First-principles data

r2SCAN run on GeIrNa2O6 (#14) finished: crystal density = 6.60 g/cm³, energy above the convex hull of competing phases = 88 meV per atom, cohesive energy Ec = 4.39 eV/atom
r2SCAN run on K5Fe2P4 (I222) finished: crystal density = 2.29 g/cm³, energy above the convex hull of competing phases = 56 meV per atom, cohesive energy Ec = 2.88 eV/atom, total DOS at the Fermi energy = 0.33 per eV per atom
r2SCAN run on CrVO4-type O4PV (#63) finished: crystal density = 3.77 g/cm³, energy above the convex hull of competing phases = -52 meV per atom, cohesive energy Ec = 5.79 eV/atom
r2SCAN+U run on Cr2LuO8Y (#119) finished: crystal density = 5.33 g/cm³, energy above the convex hull of competing phases = 6 meV per atom
r2SCAN run on CdHRh (#123) finished: crystal density = 9.84 g/cm³, cohesive energy Ec = 3.05 eV/atom, total DOS at the Fermi energy = 0.20 per eV per atom
PBE run on Ca (Im-3m) finished: crystal density = 1.58 g/cm³, cohesive energy Ec = 1.89 eV/atom, total DOS at the Fermi energy = 1.76 per eV per atom [measured: density 1.52 g/cm³ (bcc, 753 K); Ca (Fm-3m): cohesive energy 42.6 kcal/mol (298 K)]
PBE run on Heusler NiRh2Sn finished: crystal density = 10.71 g/cm³, energy above the convex hull of competing phases = 24 meV per atom, cohesive energy Ec = 5.08 eV/atom, total DOS at the Fermi energy = 1.43 per eV per atom
r2SCAN run on GaRe2V (#123), ISPIN = 1 finished: crystal density = 14.61 g/cm³, cohesive energy Ec = 5.74 eV/atom, total DOS at the Fermi energy = 0.67 per eV per atom
r2SCAN run on ClDyS (#14) finished: crystal density = 5.19 g/cm³, energy above the convex hull of competing phases = -13 meV per atom
r2SCAN run on O6RuSr2Tl (#12) finished: crystal density = 7.02 g/cm³, energy above the convex hull of competing phases = 16 meV per atom, cohesive energy Ec = 4.82 eV/atom
r2SCAN run on Li2O4SiZn (#7) finished: crystal density = 3.50 g/cm³, energy above the convex hull of competing phases = -39 meV per atom, cohesive energy Ec = 5.08 eV/atom
r2SCAN run on Br2Cl2CsMn (#148) finished: crystal density = 3.42 g/cm³, energy above the convex hull of competing phases = 43 meV per atom, cohesive energy Ec = 3.05 eV/atom